Calculations on AlAgSTe [Cc] with BEEF-vdW yield an E_form of -0.56 eV atom⁻¹. With rVV10, we obtain for PoSe2 [C2/m] (remark: doubtful: it relaxed to a cell whose proportions differ from the given one's by over 8%) a VRH shear modulus G of 18.85 GPa, a Young's modulus (Voigt–Reuss–Hill average) of 47.92 GPa and a Poisson's ratio from the Hill-averaged bulk and shear moduli of 0.271. With Stillinger-Weber (force field), we obtain for ordered ZnSe0.25Te0.75 [Amm2] a VRH shear modulus G of 26.14 GPa, a Young's modulus (Voigt–Reuss–Hill average) of 69.23 GPa, a Poisson's ratio from the Hill-averaged bulk and shear moduli of 0.324, a longitudinal sound velocity vl (polycrystalline) of 4.241 km s⁻¹, a polycrystalline transverse sound velocity of 2.163 km s⁻¹ and a Debye temperature from elastic wave velocities of 240.9 K. Calculations on GaIn3Sc4Sr4 [I4mm] (ε_[110] = -2%, uniaxial) with PET-OMat-S (machine-learned potential) yield a wavenumber of the lowest-lying optical phonon at the Brillouin zone centre (negative if imaginary) of 57.90 cm-1.